First-principles data

orthorhombic InTa5 (space group #65)
functional: r2SCAN
electrons per atom (filled shells, Ta 5d): 4.0
band centre from the Fermi level (filled shells, Ta 5d): -1.85 eV
electrons per atom (filled shells, In 5s): 1.0
band centre from the Fermi level (filled shells, In 5s): -6.67 eV
electrons per atom (filled shells, In 5p): 2.5
band centre from the Fermi level (filled shells, In 5p): -2.94 eV